{"compound": "Cr₄GaAl intermetallic", "space_group": "P4/mmm", "method": "r2SCAN", "volume scaling exponent of the magnetic moment": 1.81, "bulk modulus (K) [GPa]": 104}
{"compound": "Fe₂Pd₅Au₂ intermetallic", "space_group": "C2/m", "method": "r2SCAN", "volume scaling exponent of the magnetic moment": 0.23, "bulk modulus (K) [GPa]": 170}
{"compound": "LaMn₆As₄ (lanthanum manganese arsenide)", "space_group": "P6̄m2", "method": "r2SCAN", "volume scaling exponent of the magnetic moment": 0.60, "bulk modulus (K) [GPa]": 71.8}
{"compound": "FeOTe", "space_group": "Pmma", "method": "r2SCAN+rVV10", "volume scaling exponent of the magnetic moment": 0.09, "bulk modulus (K) [GPa]": 83.7}
{"compound": "Fe₃Ni₄Al intermetallic", "space_group": "I4/mmm", "method": "r2SCAN", "volume scaling exponent of the magnetic moment": 0.58, "bulk modulus (K) [GPa]": 183}
{"compound": "VMn2Al5", "space_group": "I4/mmm", "method": "r2SCAN", "volume scaling exponent of the magnetic moment": 2.15, "bulk modulus (K) [GPa]": 109}
{"compound": "HfTi₂InB (hafnium titanium indium boride)", "space_group": "P4/mmm", "method": "r2SCAN", "volume scaling exponent of the magnetic moment": 3.34, "bulk modulus (K) [GPa]": 129}
{"compound": "LaY₂Al intermetallic", "space_group": "P4/mmm", "method": "r2SCAN", "volume scaling exponent of the magnetic moment": 1.32, "bulk modulus (K) [GPa]": 42.3}